Sb substituting for Nb in NbMoSe2Te2 (P-6m2) (1 in 4) was studied in DFT-r2SCAN (remark: doubtful: it includes the strain energy of another functional's geometry), where its substitution energy equals 3.46 eV.
Within DFT-PBEsol, a sodium dopant on a calcium site in In2Ag2Ca (Fmmm, #69) (substituted fraction x = 1/6) is found to have a substitution energy of 1.24 eV.
Lithium at a substitutional site in rhombohedral Sb (substituted fraction x = 1/32) was studied in vdW-DF-C09 (remark: doubtful: it includes the strain energy of another functional's geometry), where its substitution energy equals 0.14 eV.
A tin dopant on a magnesium site in In8Mg (I4/mmm, #139) (substituted fraction x = 1/4) was studied in SOGGA (remark: doubtful: it includes the strain energy of another functional's geometry), where its substitution energy equals 0.05 eV.